reaction Ir(MeCp)* + O* → Ir* + cyclo[C(CH3)(O)CHCHCHCH]* on Ir(211) | rev-vdW-DF2 (remark: this method puts whole depositions too far uphill) | ΔE_rxn (species adsorbed separately) 0.86 eV